First-principles data

bare α-Al2O3(0001), surface Al atom (bonded to 3 O, and to F of the adsorbate; 0.6 Å above the adsorbate-free surface's top heavy atom) beside intact adsorbed MoF6, coverage 0.73 per nm² by PBEsol ΔSCF on r2SCAN+rVV10 geometries (remark: its lab check passed, but had no case like this; partly dissociated, with a bond stretched by over 18%; its calibration, in a metal, may not carry over; at best metastable, as a reacted form is lower; a bond of the surface opens) → BE(Al 2p3/2) relative to E$_{vac}$ of the surface prior to adsorption (single-line experimental calibration) 79.31 eV